According to HSE06 ΔSCF on r2SCAN geometries, an O atom (neighbours Ga at 1.82 Å (which has 3 O), Zn at 1.95 Å (4 O), In at 2.18 Å (6 O); 2.9 Å from the defect) at interstitial H (charge -1; as H on metal; nearest metals Ga at 1.6 Å, Ga at 2.3 Å, In at 2.5 Å, Ga at 3.0 Å and Ga at 3.2 Å) in a-InGaZnO4 obtained at a quenching rate of 270 K ps⁻¹ (remark: not checked against measurements; a learned potential made the glass; usually not the lowest form at this charge; without the cell's charged background, about 0.2 eV higher per unit of positive charge) has a ΔEB(O 1s) with respect to the pristine-film O average of -0.22 eV.